DFT results

crystal & symmetry & method & result \\
\hline
cobalt iridium copper germanide CoIrCuGe & F-43m & r2SCAN & unscreened plasma energy of free electrons 4.90 eV; lowest plasmon 20.58 eV; plasmonic quality −ε1/ε2 at 633 nm 0.21; sunlight absorbed by an opaque piece 38 %; daylight through a 10 nm film 28 %; mean interband ε2 from 800 to 2500 nm 45 \\
CoSc7I12 & R-3 & r²SCAN+rVV10 & nearest neighbours (Co–Sc) 2.42 Å; nearest neighbours (Sc–I) 2.89 Å \\
niobium silicide Nb2Si & P-62m & r2SCAN & unscreened plasma energy of free electrons 2.91 eV; least unscreened plasma energy over polarisations 2.41 eV; lowest plasmon 20.05 eV; sunlight absorbed by an opaque piece 43 %; daylight through a 10 nm film 14 %; width of hyperbolic range 0.00 eV \\
cesium osmium tantalum oxide CsOsTaO6 & Imma & r2SCAN & calculated band gap with spin-orbit coupling 0.00 eV \\
CsCu2IBrCl & P2_1/m & r²SCAN+rVV10 & bulk over shear modulus 2.20; longitudinal sound speed 2.49 km/s; transverse sound speed 1.32 km/s; mean sound speed 1.48 km/s; Debye temperature 144 K; minimum lattice thermal conductivity 0.31 W/(m K) \\
actinium mercury sulfide Ac2HgS4 & C2/m & r²SCAN+rVV10 & mean Bader basin volume (Hg) 30.8 Å³; mean Bader basin volume (Ac) 24.8 Å³; mean Bader basin volume (S) 32.2 Å³ \\
silver magnesium oxide AgMgO2 & Cmmm & r2SCAN & volume 11.8 Å³ per atom \\
La-Ag-Al compound LaAg4Al & Cmmm & r2SCAN & colour CIELAB (L*) 82; colour CIELAB (a*) 1; colour CIELAB (b*) 15; colour CIELAB (C*) 15 \\